When EtSH adsorbed on bare Ni(111) (coverage 1.20 per nm², intact) is calculated with r2SCAN+rVV10 (remark: at best metastable, as a reacted form is lower in r2SCAN+rVV10), the min. d(S–Ni), adsorbate S to surface Ni is 2.14 angstrom, the largest change in S–C bond distance upon adsorption is 0.019 angstrom and the largest change in S–H bond distance upon adsorption is 0.017 angstrom.